Computed values

Calculations on Na2LaYO4 [C2/m, No. 12] (-3% uniaxial deformation along [100], cell otherwise fixed) with DFT-r2SCAN (remark: doubtful) yield a mean electron effective mass of 1.08 m_e.

Calculations on Mg3CdZn2Te6 [P3m1] with DFT-PBE yield a mean electron effective mass of 0.11 m_e.

Calculations on SnC [P6_3mc, No. 186] with DFT-PBEsol yield a mean electron effective mass of 0.09 m_e.

With DFT-PBEsol, we obtain for HfZr2TiO8 [I-42m] (+1.5% uniaxial strain along [100]) a mean electron effective mass of 2.83 m_e.

Calculations on h-BN [P63/mmc] with GLLB-SC yield a mean electron effective mass of 0.67 m_e.

With DFT-PBEsol, we obtain for B3N2P [Cm, No. 8] (+2.4% uniaxial deformation along [010], cell otherwise fixed) a mean electron effective mass of 0.48 m_e.

Calculations on alpha-Si3N4 with DFT-PBE yield a mean electron effective mass of 0.71 m_e. Measurements on Si3N4 (amorphous) find an electron mass of 0.5 m_e (film, approximate value).

With DFT-PBEsol, we obtain for ZrTiO4 [Cmmm] (remark: doubtful) a mean electron effective mass of 0.90 m_e.